How well do first-principles methods describe Th3P4-type U3Sb4?

### Net moment
| source | value | notes |
|---|---|---|
| MS1 | 0.863 μB/atom | calculated |
| r²SCAN+rVV10 | 0.337 μB/atom | calculated |
| r2SCAN | 0.341 μB/atom | calculated |
| PBEsol | 0.854 μB/atom | calculated |
| PBEsol+SOC | 0.744 μB/atom | calculated |
| HSE06 | 1.125 μB/atom | calculated |
| lab | 0.669 μB | saturation moment per atom, Th3P4 type |
| lab | 0.686 μB | saturation moment per atom, Th3P4 type |